First-principles data

MgZn7S7Se (P3m1), neutral S vacancy (site 7 of 7), 48-atom cell | r2SCAN | mean outward shift of the defect site's first shell of neighbours: -0.208 Å | largest shift of a host atom: 0.554 Å
Y5Rh2Au (Fmmm), neutral Au-on-Y antisite (4-fold site), 32-atom cell | r2SCAN | mean outward shift of the defect site's first shell of neighbours: 0.060 Å | largest shift of a host atom: 0.235 Å
Cs3As (P63cm), neutral As vacancy, 24-atom cell | r2SCAN | mean outward shift of the defect site's first shell of neighbours: 0.130 Å | largest shift of a host atom: 0.357 Å
tetragonal Au<sub>4</sub>Zn<sub>3</sub>In (P4/mmm), neutral Vac<sub>Zn</sub> defect (site 2 of 3), 32-site supercell | r2SCAN | mean outward shift of the defect site's first shell of neighbours: -0.104 Å | largest shift of a host atom: 0.109 Å
tetragonal indium phosphate (I4<sub>1</sub>/amd), neutral Vac<sub>O</sub> defect, 36-site supercell | r2SCAN | mean outward shift of the defect site's first shell of neighbours: -0.181 Å | largest shift of a host atom: 0.209 Å
monoclinic CaPt<sub>4</sub>Au<sub>8</sub> (C2/m), neutral Vac<sub>Au</sub> defect (next to 5 Au, 1 Ca and 4 Pt), 26-site supercell | r2SCAN | mean outward shift of the defect site's first shell of neighbours: -0.090 Å | largest shift of a host atom: 0.549 Å
orthorhombic TaNb<sub>2</sub>WSe<sub>8</sub> (Pmm2), neutral Se<sub>Ta</sub> defect, 48-site supercell | r²SCAN+D3(BJ) | mean outward shift of the defect site's first shell of neighbours: 0.176 Å | largest shift of a host atom: 0.242 Å
Y6Si2SbTe3 (P-1), neutral Si vacancy, 36-atom cell | r2SCAN | mean outward shift of the defect site's first shell of neighbours: 0.127 Å | largest shift of a host atom: 0.180 Å
orthorhombic MgPd<sub>2</sub>Au<sub>5</sub> (Pbam), neutral Mg<sub>Pd</sub> defect, 32-site supercell | r2SCAN | mean outward shift of the defect site's first shell of neighbours: 0.010 Å | largest shift of a host atom: 0.134 Å
tetragonal Pd<sub>2</sub>NiZn (P4/mmm), neutral Zn<sub>Pd</sub> defect, 32-site supercell | PBEsol | mean outward shift of the defect site's first shell of neighbours: -0.016 Å | largest shift of a host atom: 0.075 Å
cubic TiMn<sub>2</sub> (Fd-3m), neutral Vac<sub>Ti</sub> defect, 24-site supercell | r2SCAN (remark: doubtful) | mean outward shift of the defect site's first shell of neighbours: -0.033 Å | largest shift of a host atom: 0.053 Å
orthorhombic PdGeS (Pca2<sub>1</sub>), neutral Vac<sub>Ge</sub> defect, 24-site supercell | r2SCAN | mean outward shift of the defect site's first shell of neighbours: -0.016 Å | largest shift of a host atom: 0.305 Å